We ran LDA on tin telluride (P63/mmc) (initialized in the wurtzite phase) (remark: doubtful: it includes the strain energy of another functional's geometry) and found that its E − E(NiAs-type) is 129.3 meV per atom.